Computed values

* NbHfC$_{2}$ [#187]: DFT (PBE) density of states within about 0.2 eV of the Fermi level 0.513 states/eV per atom, mean Fermi velocity 4.296 10⁵ m/s, shear modulus (Hill average) 148.5 GPa, Young's modulus (Hill average) 374.9 GPa, elastic constant C11 471.1 GPa, elastic constant C12 139.2 GPa